formula; symmetry; system; functional; remark; residual resistivity of one spin channel alone (spin parallel to the starting moments) [μΩ cm]; residual resistivity of one spin channel alone (spin antiparallel to the starting moments) [μΩ cm]
cubic cobalt monoaluminide (CoAl); Pm3̄m, No. 221; randomly distributed Co_Al substitutional defects, 11.8 per 100 lattice sites, or 24% of the Al sites, begun with parallel moments, atoms at rest, averaged over directions; PBEsol + Kubo-Greenwood; "not checked against measurements; functionals differ widely on it"; 90; 820
tetragonal iron disilicide (FeSi₂); P4/mmm, No. 123; randomly distributed Fe_Si substitutional defects, 6.2 per 100 lattice sites, or 9% of the Si sites, begun with parallel moments, atoms at rest, averaged over directions; PBEsol + Kubo-Greenwood; "not checked against measurements; the true value may be far higher, owing to localization; the host has few or slow carriers, so it may be off severalfold; functionals differ widely on it"; 570; 640